Calculated properties

HfZr4Zn (P4/mmm) was studied in r2SCAN (remark: metallic, and in good metals electrons carry most of the heat), where its electronic thermal conductivity by Wiedemann Franz at 300 K equals 9.5 W/(m K), its bulk over shear modulus equals 3.17, its longitudinal sound speed equals 4.12 km/s, its transverse sound speed equals 1.94 km/s, its mean sound speed equals 2.19 km/s, its Debye temperature equals 234 K and its minimum lattice thermal conductivity equals 0.57 W/(m K).
Within r2SCAN, tetragonal Pd2 Ta1 Zn1 (No. 123) (remark: metallic, and in good metals electrons carry most of the heat) is found to have an electronic thermal conductivity by Wiedemann Franz at 300 K of 63 W/(m K), a bulk over shear modulus of 2.50, a longitudinal sound speed of 4.77 km/s, a transverse sound speed of 2.44 km/s, a mean sound speed of 2.73 km/s, a Debye temperature of 330 K and a minimum lattice thermal conductivity of 0.88 W/(m K).
tetragonal Ga2 Mg1 Sr1 Zn1 (No. 119) was studied in r2SCAN (remark: metallic, and in good metals electrons carry most of the heat), where its electronic thermal conductivity by Wiedemann Franz at 300 K equals 53 W/(m K), its bulk over shear modulus equals 1.41, its longitudinal sound speed equals 4.55 km/s, its transverse sound speed equals 2.75 km/s, its mean sound speed equals 3.04 km/s, its Debye temperature equals 323 K and its minimum lattice thermal conductivity equals 0.71 W/(m K).
tetragonal Mg1 Ni2 P2 (No. 139) was studied in r2SCAN (remark: metallic, and in good metals electrons carry most of the heat), where its electronic thermal conductivity by Wiedemann Franz at 300 K equals 45 W/(m K), its bulk over shear modulus equals 3.16, its longitudinal sound speed equals 6.32 km/s, its transverse sound speed equals 2.98 km/s, its mean sound speed equals 3.35 km/s, its Debye temperature equals 424 K and its minimum lattice thermal conductivity equals 1.2 W/(m K).